Task: estimate the LDA result for a neutral Li interstitial in Sc3Cd2InO8 in Cm (28-atom cell, from the pure elements) (remark: doubtful: it includes the strain energy of another functional's geometry).
Answer: defect formation energy -0.88 eV

Task: estimate the r2SCAN result for a tin substitutional on silicon (next to 2 Ge and 2 Si) in GeSi2 in P2/m (1 of 16 replaced).
Answer: theoretical widest gap near the Fermi level 0.594 eV and theoretical gap between filled and empty levels 0.594 eV

Task: estimate the LDA result for a bromine substitutional on tellurium (site 10 of 10) in Ge2Bi2Te5 in P1 (1 of 20 replaced) (remark: doubtful: it includes the strain energy of another functional's geometry).
Answer: substitution energy -0.76 eV

Task: estimate the N12 result for BaCu2InSe2S2 in Fmm2.
Answer: volume 23.2 Å³ per atom